* Pb2SnZrO6 (Fm-3m, cubic): r2SCAN meta-GGA a 8.231 Å, density ρ 8.579 g/cm3, average distance from each atom to its closest neighbor 2.218 Å
* HfTi2VO8 (Cm, monoclinic), +3% (001) biaxial strain: DFT (PBE) a 12.81 Å, unit cell dimension b 3.953 Å, lattice constant c 6.553 Å, density ρ 4.752 g/cm3, average distance from each atom to its closest neighbor 1.900 Å, min. Hf–1NN distance 2.011 Å